We ran DFT (LDA) on the IrPdZnSn (100) surface in I-4m2 (thickness t = 6.2 Å) and found that its average DOS within approximately ±0.2 eV of the Fermi level is 0.482 states/eV per atom.
When the (100) surface of TiTaMn in I4mm (10.6 Å film) is calculated with DFT-PBEsol, the average DOS within approximately ±0.2 eV of the Fermi level is 0.902 states/eV per atom, the spin polarisation of the electronic states near the Fermi level is 10.27 % and the maximum spin magnetic moment on a single atom is 3.399 μ_B.